DFT results

Calculations on the HgCd2Te2Se(010) surface (Cmc2_1, orthorhombic) with r²SCAN+rVV10 yield a surface formation energy of 0.30 J/m2.